First-principles data

crystal  method  remark  0 K thermochemical limit for the reaction [eV]
gas-phase electron-impact dissociative ionization SnF(NH2)2 + e⁻ → F⁺ + Sn(NH2)2 + 2e⁻  r2SCAN-D4//ωB97X-D3(BJ)  not checked against measurements  20.89